DFT results

sulvanite Cu3NbS4 [P-43m] | HSE06 with spin-orbit coupling | linear spin-splitting coefficient at the conduction band minimum (HSE06) 0.07 eV Å | overall weight of one spin axis in the CB-edge spin texture with the HSE06 hybrid functional 33 % | HSE06+SOC band gap indirectness (E_dir − E_g) 0.54 eV | valley splitting at the valence band maximum (HSE06) 0.000 meV | proportion of Rashba-type spin texture at the CB edge calculated with HSE06 0.00 % | HSE06 Rashba fraction of the VBM spin texture 0.00 %
(01-1) Au2SiF8 surface [P-1] | r2SCAN+rVV10 | E_surf 0.2 J m⁻²